formula  space group  system  method  remark  D(E) averaged from about 0.4 eV below to about 0.4 eV above E_F [states/eV per atom]
B2 YZn  Pm-3m  Cu substituting for Zn, 1 in 16  optB88-vdW  -  0.918
rhombohedral bismuth  R-3m  substitutional antimony dopant, 6.25% Sb  r²SCAN  doubtful  0.131